Calculated properties

transition-state theory on rev-vdW-DF2//r2SCAN+rVV10 predicts that the etch step (*Si)2(*SiH)Si• + SF4(g) → (*Si)2(*SiH)SiF + SF3(g) (the dangling bond taking F from SF4) on (2×1)-reconstructed Si(100) surface with each dimer atom capped by a single H (cell area 1.18 nm²) (remark: r2SCAN+rVV10 missed its lab check on barriers; semilocal DFT tends to lower or remove radicals' barriers) has a decadic logarithm of the barrier-crossing frequency per vacant site in s⁻¹ from the gas at 1 Torr and 250 °C of 4.0, a decadic logarithm of the barrier-crossing frequency per vacant site in s⁻¹ from the gas at 1 Torr and 600 °C of 3.3, a log10 k (k in s⁻¹, reaction from the adsorbed state, 25 °C) of 8.0, a log10 k (k in s⁻¹, reaction from the adsorbed state, 250 °C) of 10.2 and a log10 k (k in s⁻¹, reaction from the adsorbed state, 600 °C) of 11.4.
transition-state theory on r2SCAN+rVV10 gives the etch step (*O)SiF3 + Cl2(g) → *OCl + SiClF3(g) (Cl2 breaking the last Si-O back bond; once the site has reacted with 2 HF) on amorphous SiO2 with 4.1 F per nm² (at a site where one Si atom starts bonded to F at 1.56, F at 1.57, F at 1.57, O at 1.60 Å, 1.45 nm² cell) (remark: this method missed its lab check on barriers; a lower path may exist; one patch of a glass that a learned potential made; one site of one small amorphous model; the surface is metastable, as it has a lower form) a common logarithm of the reaction frequency per free site in s⁻¹ at 25 °C, gas supplied at 1 Torr of -45.3, a common logarithm of the reaction frequency per free site in s⁻¹ at 250 °C, gas supplied at 1 Torr of -25.1, a common logarithm of the reaction frequency per free site in s⁻¹ at 600 °C, gas supplied at 1 Torr of -14.2, a log10 of the surface reaction rate constant in s⁻¹ at 25 °C, from the adsorbed state of -39.4, a log10 of the surface reaction rate constant in s⁻¹ at 250 °C, from the adsorbed state of -17.8 and a log10 of the surface reaction rate constant in s⁻¹ at 600 °C, from the adsorbed state of -6.3.
transition-state theory on HSE06-D3(BJ)//r2SCAN+rVV10 gives the reaction BCl3(g) → BCl2* + Cl* (dissociative adsorption) at the two atoms of one dimer (bare Ge and bare Ge) on otherwise Cl-terminated Ge(001)-(2×1) (2.56 nm² supercell) (remark: r2SCAN+rVV10 missed its lab check on barriers; a barrierless path may exist) a log10 of the number of barrier crossings per second per free site from the gas at 1 Torr, 500 °C of 4.3, a log10 of the surface reaction rate constant in s⁻¹, starting from the adsorbed state, at 300 °C of 10.9, a log10 of the surface reaction rate constant in s⁻¹, starting from the adsorbed state, at 400 °C of 11.0 and a log10 of the surface reaction rate constant in s⁻¹, starting from the adsorbed state, at 500 °C of 11.1.
transition-state theory on RPBE//r2SCAN+rVV10 gives the reaction N-Zr(NH2)(NMe2)2* + NH3 → N-Zr(NH2)2(NMe2)* + HNMe2 (co-reactant's ligand exchange; following N-H* + Zr(NMe2)4 → N-Zr(NMe2)3* + HNMe2 and then N-Zr(NMe2)3* + NH3 → N-Zr(NH2)(NMe2)2* + HNMe2; the grafted Zr is bonded to one NH and one NH2 of the surface) on β-Si3N4(0001) with 6.0 NH2 and 6.0 NH per nm² (1.50 nm² cell) (remark: r2SCAN+rVV10 missed its lab check on barriers) a log10 of the number of barrier crossings per second per free site from the gas at 1 Torr and 100 °C of -4.4, a log10 of the number of barrier crossings per second per free site from the gas at 1 Torr and 200 °C of -2.9, a log10 of the number of barrier crossings per second per free site from the gas at 1 Torr and 300 °C of -2.0, a log10 of the number of barrier crossings per second per free site from the gas at 1 Torr and 400 °C of -1.3, a base-10 logarithm of the forward reaction rate constant (s⁻¹) from the adsorbed complex at 100 °C of 4.1 and a base-10 logarithm of the forward reaction rate constant (s⁻¹) from the adsorbed complex at 200 °C of 6.0.